ligand-transfer intermediate in the gas-phase reaction AlH(CH₃)₂ + BH₃ → AlH₂(CH₃) + BH₂CH₃, spin multiplicity 1, containing both the breaking and the forming bonds
functional: ωB97M-V//ωB97X-D3(BJ)
remark: not checked against measurements
enthalpy minus the summed enthalpies of the isolated reactants, all at 298 K: -130.7 kJ/mol

reactant complex of the gas-phase ligand exchange Cu(acac)2 + BH3 → CuH(acac) + BH2OC(CH3)(CHC(CH3)(O)), doublet; acac: acetylacetonate
functional: r2SCAN-D4//ωB97X-D3(BJ)
remark: not checked against measurements
enthalpy minus the summed enthalpies of the isolated reactants, all at 298 K: -82.8 kJ/mol

encounter complex of Pt(CH₃)₂(CO) and NH₃ en route to the oxidative-addition product PtH(CH₃)₂(NH₂)(CO) in the gas phase, singlet state
functional: ωB97M-V//ωB97X-D3(BJ)
remark: not checked against measurements
enthalpy minus the summed enthalpies of the isolated reactants, all at 298 K: -111.2 kJ/mol

the reactant complex of the gas-phase ligand exchange Ir(acac)(CO)2 + BCl3 → IrCl(CO)2 + BCl2OC(CH3)(CHC(CH3)(O)), singlet; acac: acetylacetonate
functional: r2SCAN-D4//ωB97X-D3(BJ)
remark: not checked against measurements
enthalpy minus the summed enthalpies of the isolated reactants, all at 298 K: -0.3 kJ/mol

pre-reaction complex of the gas-phase insertion Al(CH₃)₂Cl + SiCl₂ → Al(SiCl₃)(CH₃)₂, singlet state
functional: PW6B95-D3(BJ)//ωB97X-D3(BJ)
remark: not checked against measurements
enthalpy minus the summed enthalpies of the isolated reactants, all at 298 K: -87.2 kJ/mol

entrance-channel complex of the gas-phase WOF₄ + H → WOF₃ + HF abstraction, doublet state
functional: ωB97M-V//ωB97X-D3(BJ)
remark: not checked against measurements; strong spin-orbit coupling is left out
enthalpy minus the summed enthalpies of the isolated reactants, all at 298 K: 0.8 kJ/mol

MoH(O)F₃···SiF(OSiH₃)₃ product complex formed from MoOF₄ and SiH(OSiH₃)₃ in the gas phase, singlet; second reactant: a molecular model of a hydride; surface modeled: silica
functional: PBE0-D3(BJ)//ωB97X-D3(BJ)
remark: not checked against measurements
enthalpy minus the summed enthalpies of the isolated reactants, all at 298 K: -73.7 kJ/mol

intermediate of the gas-phase ligand exchange Ir(acac)(CO)2 + SiH2Cl2 → IrCl(CO)2 + SiH2ClOC(CH3)(CHC(CH3)(O)), singlet, with both the old and the new bonds; acac: acetylacetonate
functional: PBE0-D3(BJ)//ωB97X-D3(BJ)
remark: not checked against measurements
enthalpy minus the summed enthalpies of the isolated reactants, all at 298 K: 82.1 kJ/mol